DFT results

DFT (LDA) gives a two-dimensional crystal of FeCl₂ (R3̄m) (1 layer) a magnetic moment of 1.33 μB/atom. DFT (r2SCAN) predicts that the (001) surface of alpha-PbF2 (Pnma) (15.3 Å film) has a conduction band minimum below the vacuum level of 1.67 eV. DFT (PBEsol) gives the (0 1 0) facet of GaAlS₃ (C2/m) (5.4 Å film) (remark: doubtful: the cells may differ in a second way, such as a distortion that only some of them made, so their differences needn't come from the stated change) a mean NN distance of 2.239 Å, a film thickness t from the outermost nuclear positions of 6.315 Å and a minimum interatomic distance of 2.199 Å. DFT (LDA) gives a two-dimensional crystal of TaMoS₄ (Pmmn) (1 layer) a formation energy of -1.19 eV per atom. DFT (r2SCAN) gives a Ga-on-Ge substitution (GaGe) in Ba₂ZnGe₂O₇ (P4̄2₁m) (1 in 4) a net magnetic moment of the simulation cell (spin only) of 1 μB and a max. atomic spin moment ms of 0.189 μB. RPBE gives the (1 0 1) facet of KFe₂As₂ (I4/mmm) (7.1 Å film) a vacuum work function of 3.86 eV. DFT (LDA) gives a two-dimensional crystal of SnMoS₄ (Cm) (2 layers) a cleaving energy of 0.43 J/m2. PET-MAD-S 1.6+D3(BJ) (machine-learned potential) predicts that a sheet of In2SeS (P3m1) (2 layers) has a cleaving energy of 0.31 J/m2. HSE06@PBE predicts that a (110) film of Na2Te (about 8 Å thick, with Li for the outermost Na) has an E_vac − E_VBM of 5.51 eV. PET-OMat-S+D3(BJ) (machine-learned potential) predicts that the neutral Mo vacancy (VMo) (next to 6 Se) in Mo₂SSe₃ (P3m1) (24-atom cell, from the pure elements) has an E_form of 4.86 eV. DFT (PBE) gives In₃AlN₄ (Pmmm) a B0 of 176 GPa. DFT (PBEsol) predicts that the neutral O vacancy (VO) (next to 1 Si) in Zr₂SiGeO₈ (I4̄) (24-atom cell) has a calculated largest gap near EF of 2.037 eV and a calculated E_LUMO − E_HOMO of 2.037 eV. PBE0 gives the (1 0 1) facet of SnSi₂ (I4₁/amd) (8.0 Å film, hydrogen-capped) a calculated bandgap of 2.10 eV. DFT (PBE) predicts that the (1 0 0) facet of Ru₂CoCuAl₂ (Cmmm) (8.2 Å film) has a mean NN distance of 2.525 Å, a film thickness t from the outermost nuclear positions of 6.415 Å and a minimum interatomic distance of 2.474 Å. DFT (PBEsol) predicts that the (0 1 0) facet of YTaSi₂ (Pmc2₁) (15.9 Å film) has a mean NN distance of 2.567 Å, a film thickness t from the outermost nuclear positions of 14.78 Å and a minimum interatomic distance of 2.385 Å. DFT (LDA) predicts that the (1 0 1) facet of rutile GeO₂ (7.3 Å film) has an E_vac − E_VBM of 7.39 eV. DFT (r2SCAN) predicts that InCu₃O₂ (R3̄m) (remark: doubtful: it includes the strain energy of another functional's geometry) has a formation energy of -0.51 eV per atom. DFT (PBE) predicts that the (112̄0) facet of LiGaSe₂ (R3m) (8.1 Å film) has a calculated bandgap of 1.35 eV. Experimentally, bulk LiGaSe2 (Pna21) has a band gap of 3.34 eV (single crystal, 298 K). DFT (LDA) predicts that WTiO4 (I-4m2) has a frequency of the lowest Γ-point optical mode (negative values denote imaginary frequencies) of 187.8 cm⁻¹. PBE+D3(BJ) predicts that a sheet of MoSeTe (P-3m1) (4 layers) has a mean NN distance of 2.598 Å, a separation of the outermost nuclei along the surface normal of 23.51 Å and a mean spacing of neighbouring layers of 6.697 Å. PBE+D3(BJ) predicts that Ta₂Br₅Cl₃ (Cm) (remark: doubtful) has an average electronic part of the relative permittivity of 4.816. HSE03 gives Si substituting for P in In2PN (P-4m2) (1 in 8) (remark: doubtful: the step to a band edge, which was taken from another method's bands, may not hold here) a calculated E_LUMO − E_HOMO of 0.000 eV. DFT (PBEsol) gives InAlP2 (P3m1) a hole effective mass (harmonic mean over directions) of 0.296 m0. PET-OMAD-S (machine-learned potential) gives BiSbSTe₂ (Cm) a B0 of 26 GPa.